Formula  Space group  Theory  Absorption cross section per unit volume of a small sphere in water from 400 to 700 nm [μm²/μm³]  Absorption cross section per unit volume of a small sphere in water from 700 to 1350 nm [μm²/μm³]
monoclinic Ir₂Cu₃Zn₄  C2/m  DFT-r2SCAN  20  4.6
Ni5Al3  Cmmm  DFT-r2SCAN  22  4.3
monoclinic TlTi₅Se₈  C2/m  DFT-r2SCAN  10  7.9
monoclinic Ti₄NbN  C2/c  DFT-r2SCAN  14  4.9
HgTe  F-43m  r2SCAN+rVV10  14  2.5
rhombohedral Y₄Ir₂Au  R3̄m  DFT-r2SCAN  21  7.3
rhombohedral Ba₂Pd₆AuB  R3̄m  DFT-r2SCAN  20  5.3
α-ditantalum carbide  P3̄m1  DFT-r2SCAN  13  5.1